First-principles data

r2SCAN+rVV10 predicts that the (331) surface plane of cubic Ru2FeSi (Fm-3m) has a surface formation energy of 3.12 J m⁻². r2SCAN+rVV10 predicts that the (101) surface plane of tetragonal Th2In (I4/mcm) has an electron work function of 3.34 eV.